Simulation summary

With r2SCAN+rVV10 shifted to the HSE06 gap, we obtain for Al2 Br8 Ga1 K1 [R-3, No. 148] an ordinary-ray index of refraction at a wavelength of 589 nm of 1.89 and a refractive index along the c axis at 589 nm of 1.88.

With r2SCAN shifted to the HSE06 gap+SOC, we obtain for Bi1 S8 Tl4 Y3 [R-3m, No. 166] an ordinary-ray index of refraction at a wavelength of 589 nm of 3.31 and a refractive index along the c axis at 589 nm of 3.46.

Calculations on Ni1 O4 Te1 [P2₁/c, No. 14] with DFT-HSE06 yield a calculated minimum direct band gap of 2.69 eV and a bandgap calculated with spin–orbit coupling (SOC) of 2.68 eV.

With r2SCAN+U, we obtain for Nb2 Ni1 O6 [P-1, No. 2] a shear modulus of 52.2 GPa, a Young's modulus E of 133 GPa, a Poisson ratio (ν) of 0.27, a density of 5.06 g/cm3, an inverse volume compressibility of 96.2 GPa and a universal anisotropic index of 0.13.

With DFT-r2SCAN, we obtain for NaGdRhH6 [F-43m] a density of states at the Fermi level of 0.18 per eV per atom.

With r2SCAN+U, we obtain for Al1 Mg1 O4 V1 [Imma, No. 74] an electron density-of-states effective mass of 3.6 mₑ, a conduction band effective density of states N_c at 300 K of 1.7e+20 cm⁻³, a gap to the next-higher conduction band in the same spin channel of 0.00 eV, a m_h of 9.2 mₑ, a hole density-of-states effective mass of 14 mₑ and a N_v at 300 K of 1.4e+21 cm⁻³.

With r2SCAN+rVV10, we obtain for C₁₃H₁₀ClNO [P2₁, No. 4] a n(C 2p) per atom summed over filled states of 2.8, an occupied C 2p band centre relative to the VBM of -4.59 eV, a n(H 1s) per atom summed over filled states of 0.7, an occupied H 1s band centre relative to the VBM of -5.81 eV, a n(O 2p) per atom summed over filled states of 4.7 and an occupied O 2p band centre relative to the VBM of -3.11 eV.

With DFT-r2SCAN, we obtain for Al2 Pd3 Zn2 [R-3m, No. 166] a n(Pd 4d) per atom summed over filled states of 9.4, a Pd 4d-band center vs. E_F (occupied states) of -3.85 eV, a n(Zn 3d) per atom summed over filled states of 10, a Zn 3d-band center vs. E_F (occupied states) of -7.23 eV, a n(Al 3p) per atom summed over filled states of 2.3 and an Al 3p-band center vs. E_F (occupied states) of -3.81 eV.

With DFT-r2SCAN, we obtain for Ni5Pt2Cu [I4/mmm] a reflectivity at 450 nm of 64 %, a reflectivity at 550 nm of 69 %, a reflectivity at 633 nm of 72 % and a reflectivity at 650 nm of 73 %.

Calculations on Ca2 Ga2 In3 [C2/m, No. 12] with DFT-r2SCAN yield a mean Bader atomic volume of calcium of 15.1 Å3, a mean Bader atomic volume of indium of 29.6 Å3 and a mean Bader atomic volume of gallium of 26.1 Å3.

With r2SCAN+rVV10, we obtain for C21H10BrClMnNO4 [P-1] a n(Cl 3p) per atom summed over filled states of 5.1 and an occupied Cl 3p band centre relative to the VBM of -3.28 eV.

Calculations on Al3 La2 Ni4 [Cmce, No. 64] with DFT-r2SCAN yield a ΔH_f of -0.46 eV per atom.

With r2SCAN+rVV10, we obtain for C4H6O6 [P21] a mean Bader atomic volume of carbon of 5.3 Å3, a mean Bader atomic volume of hydrogen of 3.0 Å3 and a mean Bader atomic volume of oxygen of 15.5 Å3.

With DFT-r2SCAN, we obtain for B1 Sn3 Zr5 [P6₃/mcm, No. 193] a 4d-projected local density of states at the Fermi level per eV per zirconium atom of 0.81, a 5s-projected local density of states at the Fermi level per eV per tin atom of 0.004, a 5p-projected local density of states at the Fermi level per eV per tin atom of 0.11 and a 2p-projected local density of states at the Fermi level per eV per boron atom of 0.20.

Calculations on Cu1 Ge2 O6 Zn1 [C2/c, No. 15] with DFT-r2SCAN yield an atomic volume of 11.3 Å³ per atom.

With DFT-r2SCAN, we obtain for F5 K1 Pb2 [Cmcm, No. 63] a r2SCAN band gap before spin-orbit correction of 4.20 eV.